First-principles data

orthorhombic Ni2Pt2Al5Si3 (space group Fmm2, #42) by r2SCAN -> mean bond length at the Si site for 10-fold coordination 2.683 angstrom